{"compound": "cyclo[CH2CH2CH2CHCH]* on Co(0001)", "method": "RPBE//rev-vdW-DF2", "remark": "the same calculation in rev-vdW-DF2 missed its lab check", "adsorption energy E_ads (negative = bound) [eV]": 0.20, "formation energy ΔEf with respect to gaseous CH4 and H2 [eV]": 5.58}
{"compound": "gas-phase reaction Mo(iPrCp)2H2 + NH3 → Mo(iPrCp)H2(NH2) + iPrCpH", "method": "ωB97M-V//PBE0-D3(BJ)", "remark": "not checked against measurements", "298 K reaction enthalpy [kJ mol⁻¹]": 221.6, "reaction Gibbs free energy at 298 K and 1 bar [kJ mol⁻¹]": 199, "reaction Gibbs free energy at 500 K and 1 bar [kJ mol⁻¹]": 182, "reaction Gibbs free energy at 700 K and 1 bar [kJ mol⁻¹]": 165}
{"compound": "the reaction Ti(CH3CH(CH3)O)3(NH2)* → Ti(CH3CH(CH3)O)3(NH)* + H* on N/Ti-terminated TiN(100)", "method": "harmonic transition-state theory on r2SCAN+rVV10//rev-vdW-DF2", "remark": "the same calculation in rev-vdW-DF2 missed its lab check on barriers", "decadic logarithm of the forward rate coefficient in s⁻¹ at 200 °C": -0.8, "decadic logarithm of the forward rate coefficient in s⁻¹ at 300 °C": 1.6, "decadic logarithm of the forward rate coefficient in s⁻¹ at 400 °C": 3.3, "300 °C reverse rate constant per site at unit coverages, log10(k/s⁻¹)": 6.3}
{"compound": "amorphous Ga-Zn oxide (Ga:Zn = 1:2)", "system": "H atom (neighbours Zn at 1.73 Å (which has 4 O), Zn at 1.92 Å (4 O); nearest O at 2.49 and 2.51 Å) with the most spin in its sphere at interstitial H (charge 0; as H on metal; nearest metals Zn at 1.7 Å, Zn at 1.9 Å, Zn at 2.9 Å, Zn at 3.0 Å and Ga at 3.1 Å)", "method": "HSE06 on r2SCAN geometries", "remark": "a learned potential made the glass; this form is never the stable one in HSE06", "¹H isotropic hyperfine coupling constant [MHz]": 812, "weakest principal hyperfine coupling to the hydrogen-1 nucleus [MHz]": 810, "A_mid(¹H) (hyperfine principal value of intermediate magnitude) [MHz]": 812, "¹H HFCC (largest-magnitude principal component) [MHz]": 813}
{"compound": "Si(111), with one H on each top Si atom", "system": "etch step (*Si)3SiH + Cl2(g) → (*Si)3SiCl + HCl(g) (Cl2 replacing H), 1.15 nm² cell", "method": "HSE06-D3(BJ)//r2SCAN+rVV10 with a CCSD(T) cluster correction", "remark": "not checked against measurements", "adsorption energy E_ads prior to reaction, with negative values for exothermic adsorption [eV]": -0.16, "ΔEr from isolated reactants to desorbed products [eV]": -2.82, "ΔE_rxn (separated reactants → adsorbed products, before desorption) [eV]": -2.94, "desorption energy of the volatile product [eV]": 0.12}
{"compound": "HfF4(100) with a single extra HfF4 formula unit", "system": "ligand transfer F* + AlCl(CH3)2 → Cl* + AlF(CH3)2, which hands Cl to the added Hf atom (originally bonded to 6 F), surface area of 1.52 nm² per cell", "method": "r2SCAN+rVV10", "remark": "not checked against measurements", "adsorption energy E_ads prior to reaction, with negative values for exothermic adsorption [eV]": -1.71, "ΔEr from isolated reactants to desorbed products [eV]": 0.04, "ΔE_rxn (separated reactants → adsorbed products, before desorption) [eV]": -1.94, "desorption energy of the volatile product [eV]": 1.98}
{"compound": "amorphous InGaZnO4", "system": "Zn atom (bonded to 5 O; to 4 O without the defect; 3.83 Å from the defect) at an O vacancy holding two H (charge 0; as two H on metals; the missing O was bonded to 1 Ga and 2 Zn; nearest metals Zn at 1.5 Å, Zn at 2.7 Å, Zn at 2.8 Å, Zn at 3.5 Å and Ga at 3.5 Å)", "method": "HSE06 on r2SCAN geometries", "remark": "such values missed their lab check; a learned potential made the glass; the structure isn't a minimum in HSE06; includes a lasting rearrangement of the glass; the sign means little, as η is near 1", "nuclear quadrupole coupling constant C_Q of ⁶⁷Zn [MHz]": -27.6}
{"compound": "GaN", "space_group": "#186", "system": "wurtzite, (11-22)[-1-123] shear, all other stress components relaxed", "method": "RPBE", "Cauchy shear stress at 1.4% shear strain [GPa]": 1.59, "Cauchy shear stress at 3.5% shear strain [GPa]": 3.92, "Cauchy shear stress at 7% shear strain [GPa]": 7.60, "Cauchy shear stress at 10.5% shear strain [GPa]": 10.9, "Cauchy shear stress at 14% shear strain [GPa]": 13.7, "Cauchy shear stress at 17.5% shear strain [GPa]": 16.0}
{"compound": "a-InGaZnO (In:Ga:Zn = 2:1:2)", "system": "O atom (bonded to 3 In and 1 Ga at 2.09 to 2.27 Å), quenched sample no. 1, free of defects", "method": "r2SCAN with semicore states", "remark": "such values missed their lab check; a learned potential made the glass", "¹⁷O quadrupole coupling C_Q (eQV_zz/h) [MHz]": 3.89}
{"compound": "a-InGaZnO (In:Ga:Zn = 2:1:1)", "system": "O atom (neighbours Ga at 1.84 Å (which has 3 O), In at 2.21 Å (6 O), In at 2.23 Å (5 O); 2.9 Å from the defect) at an O vacancy (charge +1; the missing O was bonded to 1 In, 1 Ga and 1 Zn; nearest metals Ga at 1.6 Å, In at 2.3 Å, Zn at 2.6 Å, Ga at 3.4 Å and Zn at 3.5 Å)", "method": "r²SCAN", "remark": "a learned potential made the glass; this form is never the stable one in HSE06", "s-orbital spin population in the atom's PAW sphere [electrons]": 0.004, "α minus β p-electron population in the atom's PAW sphere [electrons]": 0.055}
{"compound": "substrate-free ZrO2 film with a thickness of 5 cation layers, cut parallel to the (111) plane of the polar Pca21 crystal", "system": "polar c axis, 46 Å² surface cell with 2 H2O adsorbed per face and 1 H⁺ moved from the P+ face to the P− face", "method": "PBEsol on r2SCAN+rVV10 geometries", "remark": "not checked against measurements", "surface energy σ (mean of both faces, relative to the crystal and free H2O at 0 K) [J/m2]": 0.28, "formation energy relative to monoclinic P21/c bulk and gas-phase H2O at 0 K [meV per cation]": 133.5, "bulk energy of the parent phase with respect to monoclinic P21/c bulk [meV per cation]": 52.3, "change in total energy per cell when the adsorbate-free film takes up H2O (negative if stabilizing) [eV]": -5.751}
{"compound": "unsupported 8-cation-layer HfO2 (110) slab cleaved from the monoclinic P21/c phase", "system": "O → 2 F substitution, 3 per 38 Å² on each side", "method": "LDA on r2SCAN+rVV10 geometries", "remark": "not checked against measurements", "surface energy σ (mean of both faces, relative to the crystal and free HF and H2O at 0 K) [J/m2]": -0.76, "relative energy (references: monoclinic P21/c bulk, free HF and free H2O, 0 K) [meV per cation]": -225.4, "surface reaction energy for HF on the bare film, per O swapped for 2 F with H2O eliminated (negative if downhill) [eV]": -1.955, "absolute difference in E_vac between the top and bottom surfaces [eV]": 0.00}